formula, space group, functional, remark, net magnetic moment μ [μB per atom]
LiC5, Cmmm, r²SCAN, -, 0.0
LaAg2Sb2, "Cmcm, No. 63", r2SCAN+rVV10, -, 0.0
ZrW2N4, "Pnnm, No. 58", r2SCAN+rVV10, -, 0.0
CaNi9O10, P4/mmm, r2SCAN+U+rVV10, -, 0.0
BeZrTa2N4, P2/m, r²SCAN, -, 0.0
BaSrYTaO6, Pc, r²SCAN, -, 0.0
Rb4Hf2B7N7F12, "P3, No. 143", r²SCAN, -, 0.0
ScPd4P2, P42/mnm, r²SCAN, -, 0.0
Ir3Sn7, Im-3m, r²SCAN, -, 0.0
MgCoGe, "P4/nmm, No. 129", r²SCAN, the magnetic order is undecided, 0.0
Mg, "Fd-3m, No. 227", GGA-PBEsol, -, 0.0
MnTiO4, Cmmm, r²SCAN, -, 0.0
Li2LuYTe4, P2/m, r2SCAN+rVV10, -, 0.0
CaIn2As2, "P63/mmc, No. 194", r2SCAN+rVV10, -, 0.0
Sc4Hf3O12, "P-1, No. 2", r²SCAN, -, 0.0
AlSiCN, "Pmn21, No. 31", r²SCAN, -, 0.0
Li4DyAl8, "I4/mmm, No. 139", r²SCAN, 4f moments left out, 0.0
La2Pd, C2/m, BEEF-vdW, -, 0.0
PbTe, Cmcm, HSE06+D3, -, 0.0
K3Ca12Bi4Se3I3Br6, "Pm-3n, No. 223", r²SCAN, -, 0.0
Ta3S2, "Aem2, No. 39", r²SCAN, -, 0.0
InBrCl2, Cccm, r2SCAN+rVV10, -, 0.0
Mo8Re4PdSb2, I4/mmm, r²SCAN, -, 0.0
MnCo2Ni2Al5, R-3m, r²SCAN, -, 0.0